1. the reaction CHNH* → CH* + NH* on Ru(10-11): rev-vdW-DF2 (remark: this method missed its lab check) activation barrier from the adsorbed reactant 1.01 eV